Within PET-OMat-S (machine-learned potential), germanium-site lithium (LiGe) in Cu2Sb-type manganese aluminum germanide (P4/nmm) (substitution level 1/8) is found to have a substitution energy of 1.1 eV. Within PET-OMat-S (machine-learned potential), zinc-site indium (InZn) in orthorhombic copper zinc silicon sulfide (substitution level 1/4) is found to have a substitution energy of 1.3 eV. Within PET-OMat-S (machine-learned potential), iridium-site gold (AuIr) (site 3 of 3) in orthorhombic Ir$_{5}$Ca$_{2}$B$_{4}$ (Fmmm) (substitution level 1/15) is found to have a substitution energy of 2.1 eV. Iron-site gold (AuFe) (next to 8 Fe) in cubic triiron aluminide (Fm$\bar{3}$m) (substitution level 1/24) was studied in r2SCAN meta-GGA, where its substitution energy equals 1.0 eV. Zirconium-site hafnium (HfZr) in tetragonal Ni$_{2}$ZrSi$_{2}$ (P4/nmm) (substitution level 1/8) was studied in r2SCAN meta-GGA, where its substitution energy equals 0.4 eV. Within SevenNet-0 (machine-learned potential), selenium-site arsenic (AsSe) (site 1 of 4) in monoclinic TaZr$_{2}$TiSe$_{8}$ (C2/m) (substitution level 1/16) (remark: doubtful: it includes the strain energy of another functional's geometry) is found to have a substitution energy of 1.0 eV. Within DFT (PBEsol), copper-site cobalt (CoCu) in tetragonal HfCuP$_{2}$ (P4/nmm) (substitution level 1/8) is found to have a substitution energy of -0.8 eV. Oxygen-site fluorine (FO) in tetragonal SnZrBa$_{2}$O$_{6}$ (I4/mmm) (substitution level 1/18) was studied in r2SCAN+D3(BJ) (remark: doubtful), where its substitution energy equals 1.4 eV. Selenium-site nitrogen (NSe) in 2H-niobium diselenide (substitution level 1/16) was studied in rVV10, where its substitution energy equals 0.7 eV. Within DFT-LDA, tantalum substituting for molybdenum in MoWTi2Te8 (Pmm2, orthorhombic) (1 in 4) (remark: doubtful: it includes the strain energy of another functional's geometry) is found to have a substitution energy of -0.2 eV. Aluminum-site cadmium (CdAl) (9-fold site) in cubic Al$_{16}$Rh$_{7}$Ti$_{6}$ (Fm$\bar{3}$m) (substitution level 1/16) was studied in HSE06 hybrid DFT, where its substitution energy equals 2.3 eV. Within DFT (PBEsol), S substituting for Se (site 1 of 3) in Hg4Zn2Se3Te3 (Pm) (1 in 6) is found to have a substitution energy of 0.0 eV.